Calculations on the reaction Mo(CO)6 → Mo(CO)5* + CO on TiN(111) surface with 1 ML of NH at the lattice positions of the next N layer (lateral cell area 0.93 nm², under 10 Pa of gas) with transition-state theory on optB88-vdW//r²SCAN+rVV10 (remark: r2SCAN+rVV10 missed its lab check on sticking probabilities; a lower path may exist) yield a log10 of the net turnover frequency in s⁻¹ at 150 °C, neglecting competing reactions of -7.7, a log10 of the net turnover frequency in s⁻¹ at 250 °C, neglecting competing reactions of -6.0, a log10 of the net turnover frequency in s⁻¹ at 350 °C, neglecting competing reactions of -4.9 and a log10 of the net turnover frequency in s⁻¹ at 450 °C, neglecting competing reactions of -4.0.
With transition-state theory on rev-vdW-DF2//r²SCAN+rVV10, we obtain for the reaction O-H* + Hf(NMe2)4 → O-Hf(NMe2)3* + HNMe2 (Hf(NMe2)4 = tetrakis(dimethylamido)hafnium) at a full inhibitor layer of phenylphosphonic acid (bound by PhPO3H2 + OH* → PC6H5O3* + H* + H2O; 3.3 per nm²) on a-HfO2 slab with 6.7 surface OH per nm² (lateral cell area 1.19 nm², under 10 Pa of gas) (remark: not checked against measurements; a lower path may exist; one patch of a glass that a learned potential made; with estimated vibrations) a log10 of the rate constant from the adsorbed state in s⁻¹ at 250 °C of -16.0.
Calculations on the reaction Ir(acac)3 → Ir(acac)2* + acac* (Ir(acac)3 = tris(acetylacetonato)iridium) on bare Ru(0001) (1.57 nm² cell) with RPBE//r²SCAN+rVV10 (remark: not checked against measurements) yield a reaction energy from the separated reactants to the adsorbed products, with the surface annealed of 0.83 eV.
Calculations on H2 adsorbed on amorphous Ta2O5 with 4.7 OH per nm², carrying the product of O-H* + Mo(NMe2)4 → O-Mo(NMe2)3* + HNMe2 (with further changes of bonds) (surface cell area 1.27 nm²) with ωB97M-V//r²SCAN+rVV10 (remark: not checked against measurements; one patch of a glass that a learned potential made; the precursor's own reaction is doubtful; the slab has a lower form) yield a molecular adsorption energy, E(surface + molecule) − E(surface) − E(molecule) of -0.16 eV.
Calculations on the reaction [C8H17S]* + Mo(CO)6 → [C8H17S]Mo(CO)5* + CO at a full inhibitor layer of 1-octanethiol (bound by OctSH → C8H17S* + ½ H2; 6.1 per nm²) on clean W(110) surface (surface cell area 1.48 nm²) with optB88-vdW//r²SCAN+rVV10 (remark: not checked against measurements; from a constrained structure, not a true saddle) yield an ETS − E(separated reactants) of 4.79 eV and a surface reaction barrier starting from the adsorbed state of 5.20 eV.
Calculations on the reaction O-H* + Ru(EtCp)2 → O-Ru(EtCp)* + EtCpH (Ru(EtCp)2 = bis(ethylcyclopentadienyl)ruthenium) at a full inhibitor layer of acetylacetone (enol) (bound by Hacac → C5H7O2* + H*; 0.7 per nm²) on a-SiO2 slab with 4.1 surface OH per nm² (lateral cell area 1.45 nm², under 10 Pa of gas) with transition-state theory on r²SCAN+rVV10 (remark: not checked against measurements; one patch of a glass that a learned potential made; the slab has a lower form; with estimated vibrations) yield a common logarithm of k_des in s⁻¹ for the volatile product at 250 °C of 0.6 and a log10 of the fraction of impinging molecules that react at 250 °C of -18.2.
With transition-state theory on r²SCAN+rVV10, we obtain for the reaction [C4H9S]* + Ru(tmm)(CO)3 → [C4H9S]Ru(tmm)(CO)2* + CO (Ru(tmm)(CO)3 = tricarbonyl(trimethylenemethane)ruthenium) at a full inhibitor layer of butanethiol (bound by BuSH + OH* → C4H9S* + H2O; 5.8 per nm²) on hydroxylated h-La2O3(0001) with 10.0 OH nm⁻² (lateral cell area 1.20 nm², under 10 Pa of gas) (remark: not checked against measurements; from a constrained structure, not a true saddle; the slab has a lower form; the surface has many forms, and lower ones may exist; with estimated vibrations) a log10 of the first-order pre-exponential factor for reaction of the adsorbed species in s⁻¹ at 250 °C of 12.3 and a log10 of the rate constant from the adsorbed state in s⁻¹ at 250 °C of -45.7.
With HSE06-D3(BJ)//r²SCAN+rVV10, we obtain for the reaction Ru(tmm)(CO)3 → C7H5O3Ru* + H* (by C-H scission, and then H2O leaves to the gas; Ru(tmm)(CO)3 = tricarbonyl(trimethylenemethane)ruthenium) at a full inhibitor layer of butylphosphonic acid (bound by BuPO3H2 → PC4H10O3* + H*; 2.8 per nm²) on OH-terminated wz-CoO(0001), 5.7 bridge-bonded OH per nm², a model for cobalt's native oxide (surface cell area 1.40 nm²) (remark: not checked against measurements; from a constrained structure, not a true saddle; the highest top is that of the by-product's leaving) an ETS − E(separated reactants) of 2.97 eV, a surface reaction barrier starting from the adsorbed state of 3.60 eV and an energy of an earlier top, at which the bonds change (relative to the separated reactants) of 2.22 eV.